Simulation summary

crystal, symmetry, system, theory, remark, mass-weighted displacement ΔQ between charge states 0 and -1 [amu^½ Å], largest single-atom relaxation between charge states 0 and -1 [angstrom]
monoclinic HfO2, P21/c, "Ni on Hf's site, net spin 2 μB at charge 0 and 1 μB at charge -1", hybrid DFT (HSE06), the spin is unsure, 3.45, 0.18